Y3MgSc3S8 [R-3m] by DFT-r2SCAN -> bulk modulus B 89 GPa
C8H10O3 [P-1] by r²SCAN+rVV10 -> energy separation between the two highest valence bands 0.10 eV
Ca2Al(OH)6Br·2H2O [P-1] by DFT-HSE06 -> calculated smallest direct gap 6.04 eV, calculated band gap with SOC 5.96 eV
Tl5SbSe4 [C2/m] by r²SCAN with spin–orbit coupling -> SOC-induced valence-band spin splitting 0.00 meV, linear-in-k valence-band spin-splitting parameter 0.00 eV Å, CB spin splitting 0.00 meV, k-linear conduction-band spin-splitting coefficient 0.00 eV Å
C15H17FN2O5 [P21] by r²SCAN+rVV10 -> average volume per atom 9.1 Å^3/atom
TiNbIn [C2/m] by DFT-r2SCAN -> average atomic basin volume of titanium from Bader analysis 12.9 Å^3, average atomic basin volume of niobium from Bader analysis 20.2 Å^3, average atomic basin volume of indium from Bader analysis 23.5 Å^3
Rb2K5O2Br3 [I4/mmm] by r²SCAN+rVV10 -> m_h* (ab plane) 1.3 m_0
TlAcI [P-3m1] by r²SCAN with spin–orbit coupling -> SOC-induced valence-band spin splitting 0.00 meV, linear-in-k valence-band spin-splitting parameter 0.00 eV Å, CB spin splitting 0.00 meV, k-linear conduction-band spin-splitting coefficient 0.00 eV Å
Eu4OCl6 [P63mc] by r²SCAN+rVV10 -> m_e* (∥ ab) 0.49 m_0, electron effective mass along [001] 0.42 m_0
C10H10N4NiS4 [C2/c] by r²SCAN+rVV10 -> density of states effective mass for electrons 27 m_0, effective conduction band density of states (300 K) 3.5e+21 per cm³, energy difference between the first and second conduction bands 0.00 eV, effective mass of holes 7.0 m_0, hole DOS effective mass 5.6 m_0, effective DOS N_v (T = 300 K) 3.3e+20 per cm³
Ba2SrIr [Cmcm] by r²SCAN+rVV10 -> closest Sr–Ir contact distance 3.02 Å, closest Ba–Ir contact distance 3.20 Å
La3Cu9In2 [Immm] by DFT-r2SCAN -> intraband plasma frequency 3.40 eV, root-mean-square Fermi velocity 3.84 ×10⁵ m/s, resistivity–mean free path product (ρλ) 18.3 ×10⁻¹⁶ Ω m², min. plasma freq. 3.16 eV, highest plasma frequency ω_p in any direction 3.71 eV, ρ × λ (best axis) 15.3 ×10⁻¹⁶ Ω m²
At2Br [C2] by r²SCAN with spin–orbit coupling -> SOC-induced valence-band spin splitting 27 meV, linear-in-k valence-band spin-splitting parameter 0.20 eV Å, CB spin splitting 190 meV
C5H7ClNO4PZn [P21/c] by DFT-HSE06 -> calculated E_gap 4.81 eV
Ca5Cu2Ag [I4/mcm] by DFT-r2SCAN -> average volume per atom 27.7 Å^3/atom
PdAgAu6 [P4/mmm] by DFT-r2SCAN -> unscreened Drude plasma energy 7.08 eV, unscreened plasma energy (minimum over polarisation directions) 6.93 eV, −Re(ε)/Im(ε) at a wavelength of 633 nm 0.90, fraction of incident sunlight absorbed by an opaque specimen 27 %, daylight transmittance of a 10 nm film 38 %, spectral width of the indefinite-permittivity range 0.00 eV